Calculated properties

With PET-MAD-S 1.6+D3(BJ) (machine-learned potential), we obtain for Cu3PS4 (copper thiophosphate) (space group Pmn2_1, #31) (+2.25% shear strain between [100] and [001]) an energy difference ΔE with respect to the unstrained lattice of 0.835 meV atom⁻¹ and a shear stress of 0.711 GPa. With non-SCC DFTB (tight binding), we obtain for alpha-cristobalite silica (-1% uniaxial strain along [110]) an energy difference ΔE with respect to the unstrained lattice of 0.259 meV atom⁻¹ and a uniaxial normal stress (compression negative) of -0.603 GPa.